Calculated properties

formula; space group; system; method; remark; result
Si-Si scission by HF2⁻(aq) (Si model cluster: Si(SiH3)(OH)2-SiH3); -; 3 further explicit waters, etchant at 1 mol/L, associative path; ωB97M-V/SMD//B3LYP-D4; this method missed its lab check; "relative electronic energy of the pre-reactive complex (separated reactants set to zero) -45.3 kJ/mol; ΔE_el(separated reactants → TS1, Si–F formation + 2 H transfers) -21.0 kJ/mol; electronic energy of INT1 (adduct) relative to the isolated reactants -38.4 kJ/mol; electronic energy of TS2 (Si–Si bond cleavage) relative to separated reactants -19.0 kJ/mol; electronic energy of IM2 (bond cleaved, new group attached to the centre) with respect to the isolated reactants -18.8 kJ/mol; E_elec(TS3, H transfer) − ΣE_elec(isolated reactants) -12.8 kJ/mol"
SiO2/Al0.25Ga0.75N stack with interfaces on the polar Al0.25Ga0.75N faces; -; "N atom (bonded to 1 Al at 1.90 Å and 3 Ga at 1.95 to 1.96 Å; 5.9 Å into the Al0.25Ga0.75N from the interface at the N face (000-1) of Al0.25Ga0.75N) in a stack"; HSE06 ΔSCF; "atoms' shifts narrowly missed their lab check; one small model of the interface"; N 1s binding energy shift relative to the average inside the Al0.25Ga0.75N layer 0.01 eV
reaction Mo((CH3)3CN)2(C2H5)Cl* → Mo((CH3)3CN)2Cl* + C2H5* on Mo(110); -; -; harmonic transition-state theory on rev-vdW-DF2; "this method missed its lab check on barriers; an earlier saddle may be higher"; log10 k_b (s⁻¹ per site, unit coverages) at 300 °C 6.9
α-cristobalite SiO2(101) with 4.9 Q³ silanols/nm²; -; "C atom (in C6H17N2OZr; bonded to 3 H and N; C-N 1.44 Å) of the adsorbed product of the step O-Zr(NEtMe)3* + H2O → O-Zr(NEtMe)2(OH)* + HNEtMe (earlier: Zr(NEtMe)4 binds at O-H and loses NEtMe as HNEtMe), coverage 0.61 per nm²"; PBEsol ΔSCF on r2SCAN+rVV10 geometries; "not checked against measurements; the product may have lower forms"; ΔBE(C 1s) vs. C bonded to 3 H and N in Zr(NEtMe)4(g) -0.03 eV
CuAuSn; I4/mmm; (111) top surface, current along [1-10], single crystal with fully diffuse surfaces; r2SCAN + a Boltzmann size-effect model; "not checked against measurements; its bulk resistivity comes from a calculation that missed its lab check"; "square-wire resistivity at 295 K and 5 nm linewidth 22.8 uOhm cm; square-wire resistivity at 295 K and 10 nm linewidth 15.8 uOhm cm; square-wire resistivity at 295 K and 20 nm linewidth 12.4 uOhm cm"
polar orthorhombic (Pca21) Hf0.5Zr0.5O2 with Be on 9.38% of the cation sites and compensating vacancies on 4.69% of the O sites; -; stress-free, one quasi-random Zr15Hf14Be3O61 cell; r2SCAN+rVV10; not checked against measurements; "lattice parameter a 5.231 angstrom; unit-cell dimension along the b axis 5.005 angstrom; unit-cell parameter c 5.073 angstrom"
isolated neutral Nb–Au atom pair; -; lowest electronic state found, spin-unrestricted; scalar-relativistic r2SCAN; -; "⟨S²⟩ at 1.4 Å 6.01; ⟨S²⟩ at 1.5 Å 6.01; ⟨S²⟩ at 1.6 Å 6.01; ⟨S²⟩ at 1.8 Å 6.01; ⟨S²⟩ at 2 Å 6.01; ⟨S²⟩ at 2.2 Å 6.01"
amorphous In-Zn oxide (In:Zn = 1:1); -; "O atom (bonded to 2 In and 2 Zn; 3.13 Å from the defect) at an O vacancy (charge 0; the missing O was bonded to 2 In and 2 Zn; nearest metals Zn at 1.6 Å, In at 2.0 Å, Zn at 2.1 Å, In at 2.3 Å and Zn at 3.4 Å)"; r²SCAN; "such values missed their lab check; a learned potential made the glass; it may ionize in a larger cell; the sign means little, as η is near 1"; "nuclear quadrupole coupling constant C_Q of ¹⁷O 1.76 MHz; asymmetry parameter η of the electric field gradient tensor 0.96"